compound & case & theory & remark & result \\
\hline
Si(001)-2×1 with adsorbed H on all spectator sites & band of the antisymmetric deformation of GeH3 bonded to Ge (4 modes per cell) at the reacting site after the step Ge2H6(g) → GeH3* + GeH3* (at the two atoms of one dimer (bare Ge and bare Ge)), cell covering 2.4 square nanometres & rev-vdW-DF2 & the product may have lower forms & harmonic wavenumber (intensity-weighted mean) 846 cm-1 \\
α-cristobalite SiO2(101) with 4.9 single silanols per nm² & band of the O-H stretch of hydrogen-bonded OH bonded to Si (the higher in wavenumber of 2 such; one mode per cell) at the reacting site before the step O-Hf(C5H5)(NMe2)2* → O-HfH(C5H5)(NMe2)* + MeN=CH2 (earlier: HfCp(NMe2)3 binds at O-H and loses NMe2 as HNMe2), 1.6 nm² cell & r2SCAN+rVV10 & such values missed their lab check in r2SCAN+rVV10 & harmonic wavenumber 3538 cm-1; harmonic wavenumber with D in place of H 2578 cm-1 \\